Calculated properties

We ran DFT-r2SCAN on Hf2MnAu (space group P4/mmm, no. 123) and found that its minimum spin-wave velocity is 31 km/s.